Computed values

| Compound | Space group | Theory | Result |
|---|---|---|---|
| CsNaTe | P4/nmm | r2SCAN+rVV10 | binding energy of the indirect exciton with the ions' screening 0.1054 eV; binding energy of the lowest exciton with the ions' screening 0.1054 eV; radius of the lowest exciton with the ions' screening 11.4 Å; phonon energy under which nine tenths of the ions' screening lies 23 meV; share by which the ions weaken the lowest exciton's binding 37 % |
| CsTl3I4 | Cmmm | r2SCAN+rVV10 | binding energy of the indirect exciton with the ions' screening 0.0691 eV; binding energy of the lowest exciton with the ions' screening 0.0691 eV; radius of the lowest exciton with the ions' screening 12.5 Å; phonon energy under which nine tenths of the ions' screening lies 12 meV; share by which the ions weaken the lowest exciton's binding 48 %; ratio of the direct exciton's binding energy to the energy of the highest polar phonons 5.79 |